We ran GGA-PBEsol on CsMnSb (P4/nmm) (at the lattice parameters of RbMnSb) (remark: doubtful) and found that its directionally averaged hole effective mass (harmonic mean) is 0.933 m_e. When Sc3Y2Ga2N7 (R3m) (P = 6 GPa) is calculated with r²SCAN, the directionally averaged hole effective mass (harmonic mean) is 0.605 m_e. When C22H2F10O2S3 (P-1) is calculated with r2SCAN+D3(BJ) (remark: doubtful), the directionally averaged hole effective mass (harmonic mean) is 5.393 m_e. When ordered GaP0.875Sb0.125 (I-42m) is calculated with GLLB-SC, the directionally averaged hole effective mass (harmonic mean) is 0.221 m_e. When Pb2MgSe3 (Immm) ((001) biaxial strain, ε = +3%) is calculated with GGA-PBEsol, the directionally averaged hole effective mass (harmonic mean) is 0.193 m_e, the elastic strain energy is 13.79 meV/atom and the average in-plane stress (tensile positive) is 2.827 GPa. We ran vdW-DF-cx on C32H30O8S2 (P-1) and found that its directionally averaged hole effective mass (harmonic mean) is 5.359 m_e. When In3GaAl3P7 (R3m) is calculated with r²SCAN, the directionally averaged hole effective mass (harmonic mean) is 0.323 m_e. When Sn2BiNbO6 (R3) is calculated with LDA, the directionally averaged hole effective mass (harmonic mean) is 0.596 m_e.